| Crystal | Space group | System | Method | Remark | Result |
|---|---|---|---|---|---|
| GaAs (F-43m) with S on 6.25% of the As sites (1.4×10²¹ cm⁻³) | - | periodic array of neutral dopants, at the undoped r2SCAN lattice, no spin-orbit coupling | DFT-r2SCAN | the same calculation in HSE06 missed its lab check; the sampled k-points may miss some valleys | electron optical effective mass 0.247 m_e; bare plasma frequency ωp 2.77 eV |
| diamond cubic silicon | Fd-3m, no. 227 | Ga–Zn defect pair (Ga_Si–Zn_Si), charge 0, spin 1/2, about Cs symmetry, nucleus: Si with 4 Si at 2.36 to 2.37 Å, 3.82 Å from the atom with the most spin, mean of 2 alike | PBEsol on HSE06 geometries | probably depends on the cell's size; the isotropic part lacks core polarization | isotropic hyperfine constant a(²⁹Si) -4.30 MHz; ²⁹Si anisotropic HFCC A_aniso (A∥ = A_iso + 2A_aniso) -2.24 MHz |
| amorphous indium gallium zinc oxide with an atomic ratio of In:Ga:Zn = 1:3:6 | - | O atom (neighbours Ga at 1.85 Å (which has 3 O), Zn at 1.99 Å (4 O), In at 2.17 Å (5 O); 2.41 Å from the defect) at an O vacancy (charge 0; the missing O was bonded to 1 In, 2 Ga and 1 Zn; nearest metals Ga at 1.7 Å, Ga at 1.7 Å, Zn at 1.8 Å, In at 2.7 Å and Ga at 3.2 Å) | LAK with a full core hole on r2SCAN geometries | such values missed their lab check; a learned potential made the glass | ΔE_onset (O K-edge XAS, relative to the same atom without the defect) -0.27 eV; defect-induced shift of the same atom's O K-edge absorption centroid -0.13 eV |
| the reaction cyclo[C(CH2CH3)(Si)CHCHCHCH]* → (EtCp)* + Si* on Si-terminated NiSi2(111) | - | - | harmonic transition-state theory on rev-vdW-DF2 | this method missed its lab check on barriers | log10 of the forward rate constant in s⁻¹ at 200 °C 5.0; log10 of the forward rate constant in s⁻¹ at 300 °C 6.6; log10 of the forward rate constant in s⁻¹ at 400 °C 7.7; log₁₀(k_−1/s⁻¹), reverse step, per site with θ = 1 for each reacting adsorbate, T = 300 °C 2.6 |
| Σ3 (111)[1-10] symmetric tilt grain boundary in CsCl-type RhAl | - | - | DFT-r2SCAN | not checked against measurements | work of separation, W_sep 3.26 J m-2 |
| HfSi (hafnium monosilicide) | Pnma, no. 62 | complex of one Si atom on an Hf site and one Hf vacancy | r2SCAN + transition-state theory with r2SCAN vibrations | this method missed its lab check on diffusion in compounds; a lower path may exist | log10 of the defect diffusion coefficient along the b axis in cm²/s at 300 °C -27.1 |
| thermal ALD of Ru on Ru(0001) from Ru(tmm)(CO)3, then (CH3)3CNH2 | - | doses: 10 Pa for 2 s then 100 Pa for 10 s, with 5 s purges, tmm: trimethylenemethane | a mean-field microkinetic model on r2SCAN+rVV10//rev-vdW-DF2 (worse than guessing on published processes) | this model missed its lab check; the model has no sink for the precursor's carbon, so any that stays limits growth; unlimited, CVD-like growth from an endless supply of gas, with solid C favoured; the precursor alone deposits more if its residues can form a compound | net Ru atom uptake per ALD cycle at 400 °C 0.18 atoms/nm² |
| a-InGaZnO4 (low density, 5.24 g/cc) | - | In atom (bonded to 5 O at 2.09 to 2.35 Å), pristine, quenched model 7 | r2SCAN with semicore states | such values missed their lab check, which had only other elements; a learned potential made the glass; the sign means little, as η is near 1 | ¹¹⁵In quadrupolar coupling constant C_Q 249 MHz |
| bcc Mo(110) with 8.0 H atoms per nm², deposited at random and annealed | - | mean of 2 samples, 112 Å² surface cell | DFT-r2SCAN | - | average Mo-H bonding distance, added atoms to substrate atoms 1.98 Å |
| vapor-phase reaction of the trimethylenemethane complex Ru(TMM)(CO)2 with SiH4 yielding RuH(SiH3)(TMM)(CO)2 | - | tmm: trimethylenemethane | ωB97X-D3(BJ) | a species has a lower, rearranged form; the bond is only partly broken in the product | Si···H distance for the cleaved bond in the product 1.70 Å; Mayer bond order between the formerly bonded Si and H atoms in the product 0.50; d(Ru–Si) of the new bond in the product 2.51 Å; Ru-Si Mayer BO (bond formed, product) 0.55; d(Ru–H) of the new bond in the product 1.65 Å; Ru-H Mayer BO (bond formed, product) 0.43 |
| the gas-phase dissociation nPrSH⁺ → CH2CH2SH + CH3⁺ | - | parent molecule: 1-propanethiol | ωB97M-V//ωB97X-D3(BJ) | not checked against measurements | 0 K dissociation energy 4.42 eV |
| amorphous form of In2O3 | - | In atom (bonded to 6 O at 2.12 to 2.26 Å), pristine, quenched model 4 | r2SCAN with semicore states | such values missed their lab check, which had only other elements; a learned potential made the glass | ¹¹⁵In quadrupolar coupling constant C_Q 173 MHz |
| O vacancy close to the Si(001)/Al2O3 interface | - | 6.7 Å into the amorphous Al2O3 from interface 1, the upper (001) face of Si against Al2O3, at a site bonded to 3 Al, Fermi level at the VBM of Si, against O2 molecules | DFT-r2SCAN | one site in one model; includes a wider rearrangement of the stack; not converged with the cell's size; a lower structure may be missing; not checked against measurements | defect formation energy in charge state +2 5.30 eV |
| α-cristobalite SiO2(101) at a surface fluorine density of 4.9 nm⁻² | - | etch step (*O)SiF3 + CH3F(g) → *OCH3 + SiF4(g) (CH3F breaking the last Si-O back bond; once the site has reacted with 2 HF), 1.63 nm^2 surface supercell | r2SCAN+rVV10 | not checked against measurements | reactant adsorption energy before reaction (negative means binding) -0.45 eV; E_rxn, isolated reactants to isolated products -0.25 eV; ΔE from separated reactants to adsorbed products, prior to desorption -0.48 eV; product desorption energy 0.23 eV |
| gas-phase electron-impact dissociative ionization ZrH + e⁻ → H⁺ + Zr + 2e⁻ | - | - | ωB97M-V//ωB97X-D3(BJ) | not checked against measurements; a ground state's spin is unsure; an atom's spin-orbit lowering may be too small | thermodynamic energy threshold E_thr at 0 K 15.95 eV |
| isolated Ti⁰–Nb⁰ atom pair | - | lowest state found, repulsive part of V(R), classical collision of moving Nb with stationary Ti, lab-frame projectile energy | scalar-relativistic r2SCAN | not checked against measurements | nuclear contribution to the stopping cross section at 294 eV 493 eV Å²; nuclear contribution to the stopping cross section at 882 eV 947 eV Å²; nuclear contribution to the stopping cross section at 2941 eV 1740 eV Å²; nuclear contribution to the stopping cross section at 8823 eV 2600 eV Å² |
| gas-phase dissociative ionization e⁻ + SnMeI2 → SnMeI⁺ + I + 2 e⁻ | - | - | CCSD(T)//ωB97X-D3(BJ) | not checked against measurements | thermodynamic energy threshold E_thr at 0 K 9.64 eV |
| rutile TiO2 with 1 O replaced by S in a supercell of 8 formula units | - | stress-free, space group Cm, the ideal rutile cell's axes a ≤ b, single domain at 0 K and fixed strain | DFT (LDA) | the same calculation in r2SCAN+rVV10 missed its lab check; the cell is polar, so this may be a frozen ferroelectric's response; undoped rutile TiO2 comes out much too soft | lowest principal static k-value 41.6; principal static dielectric constant ε2 (ε1 ≤ ε2 ≤ ε3) 93.7; largest eigenvalue of the static dielectric tensor 128 |
| ZrN (zirconium nitride) | Fm-3m, no. 225 | one Cl atom captured by the N monovacancy, Cl coordinated by 6 Zr and 12 N, vacancy formation energy included, Cl from HCl releasing H2, removed N referenced to elemental N | r2SCAN+rVV10 on rescaled r2SCAN geometries | not checked against measurements | energy of solution ΔE_sol (ZPE not included) 5.22 eV; energy of solution corrected for zero-point vibrations using r2SCAN frequencies 5.24 eV |
| amorphous oxide of In and Zn in the atomic ratio 1:3 | - | O atom (bonded to 1 In and 3 Zn; 3.58 Å from the defect) at interstitial H (charge -1; as H on metal; nearest metals Zn at 1.7 Å, Zn at 1.7 Å, Zn at 2.6 Å, In at 3.0 Å and Zn at 3.1 Å) | HSE06 on r2SCAN geometries | such values missed their lab check; a learned potential made the glass; usually not the lowest form at this charge; includes a lasting rearrangement of the glass | C_Q (e²qQ/h) of ¹⁷O -1.94 MHz |
| P in place of one Si atom in the top plane of the Ni/Si-terminated NiSi(111) surface | - | axes b < a < c | rev-vdW-DF2 | - | P height above the topmost atoms of the clean surface 0.09 Å; P off-centering distance 0.09 Å; closest phosphorus–nickel contact distance 2.25 Å; closest phosphorus–silicon contact distance 2.51 Å; partial charge on P from Bader analysis -0.26 e; largest shift in a host atom's position 0.07 Å |
| reaction WCl5(AsH3)(g) + e⁻ → WCl5(g) + AsH3⁺(g) + 2e⁻ | - | - | B2GP-PLYP-D3(BJ)//ωB97X-D3(BJ) | not checked against measurements | thermodynamic energy threshold E_thr at 0 K 10.35 eV |
| isolated In⁰–Pb⁰ atom pair | - | energies in the center-of-mass system, collision at zero impact parameter, lowest state found | scalar-relativistic r2SCAN | not checked against measurements | internuclear separation at closest approach for E = 300 eV 1.034 Å; internuclear separation at closest approach for E = 1000 eV 0.773 Å; internuclear separation at closest approach for E = 3000 eV 0.568 Å |
| an adlayer of PF3 on Al/Ru-terminated RuAl(110) | - | 1.01 nm² cell | harmonic free energies on optB88-vdW//rev-vdW-DF2 | not checked against measurements; rough, and ignores reactions | steady coverage at thermodynamic equilibrium under 10 Pa PF3 at 200 °C 3.9 per nm²; steady coverage at thermodynamic equilibrium under 10 Pa PF3 at 300 °C 3.9 per nm²; steady coverage at thermodynamic equilibrium under 10 Pa PF3 at 400 °C 3.9 per nm² |
| SrRuO3/t-PbTiO3 (P4mm)/SrRuO3 (001) junction with RuO2-terminated electrodes at zero bias (short circuit) | - | 17 cation planes thick, ending in PbO, cubic perovskite SrRuO3 strained to fit the film, abrupt single-domain model, with Sr in place of all the outermost cations at its top interface | PBEsol on r2SCAN+rVV10 geometries | not checked against measurements; carriers spilled into the film in r2SCAN+rVV10, so barriers and fields reflect a pinned band edge, not the interface; sensitive to spin; a band edge is near the Fermi level in r2SCAN+rVV10, so carriers may spill into the film | shift in the average of the top and bottom electron barriers on switching the polarization from down to up -0.36 eV |
| Rh (rhodium) | Fm-3m, no. 225 | substitutional Mg solute on the Rh site at a coherent (111) twin boundary | RPBE on r2SCAN geometries | not checked against measurements | segregation energy at the site closest to the fault plane (negative = bound) -0.083 eV; segregation energy at the lowest-energy site near the fault (negative = bound) -0.069 eV |
| Al(C2H5)2I on Al-terminated θ-CuAl2(001) | - | - | RPBE//rev-vdW-DF2 | the same calculation in rev-vdW-DF2 missed its lab check | E_ads (negative if bound) -0.56 eV; formation energy ΔEf with respect to solid aluminum and gaseous CH4, HI and H2 1.67 eV |
| CoCl2 + CH3 → CoCl + CH3Cl (abstraction, gas phase) | - | - | r2SCAN-D4//ωB97X-D3(BJ) | the same calculation in ωB97M-V missed its lab check on activation energies; the saddle lies below the separated products; part of the path wasn't followed, so the barrier may be higher | transition-state enthalpy at 298 K (relative to the separated reactants, triplet path) -16.4 kJ/mol |
| amorphous oxide of In and Ga in the atomic ratio 1:2 | - | O atom (bonded to 2 In and 2 Ga at 1.93 to 2.26 Å), pristine, quenched model 2 | HSE06 on r2SCAN geometries | such values missed their lab check; a learned potential made the glass | C_Q (e²qQ/h) of ¹⁷O 2.22 MHz |
| amorphous HfO2 with 6.7 OH per nm² | - | reaction [C5H7O2]* + HfCl4 → Cl* + [C5H7O2]HfCl3* at a full inhibitor layer of acetylacetone (enol) (bound by Hacac + OH* → C5H7O2* + H2O; 3.3 per nm²), 1.19 nm² cell | optB88-vdW//r2SCAN+rVV10 | not checked against measurements; one patch of a glass that a learned potential made; the top may be a constrained point on the way into the layer | energy of the transition state with respect to the separated reactants -0.56 eV |
| the aqueous cleavage of the Si-N bond of Si(NH2)2-NH in the ring Si(NH2)2NH(SiH2NH)2 (a cluster model of silicon nitride) by acid hydrolysis with H3O⁺ | - | 3 further explicit waters, etchant at 1 mol/L, an alternative to the lowest path found, associative path | ωB97M-V/C-PCM//B3LYP-D4 | this method missed its lab check; ωB97M-V's Si-N barriers are far below those from measured etch rates | largest free energy barrier at 25 °C measured from the reactants or any preceding minimum 39.6 kJ/mol |
| freestanding (011)-oriented Hf0.5Zr0.5O2 thin film 8 cation layers thick, cut from the ferroelectric orthorhombic Pca2_1 phase | - | polar axis c, Hf and Zr in alternate planes, with 2 × (F⁻ added on the positive face and O replaced by F on the negative face) per 37 Å² cell, faces named by its polarization as cut | PBEsol on r2SCAN+rVV10 geometries | not checked against measurements; the film left that phase as it relaxed, and what it became depends on the search; rough, as the bare film leaves this phase | reaction energy per pair of surface charges added to the bare film, consuming HF and releasing H2O (negative = favorable) -1.526 eV |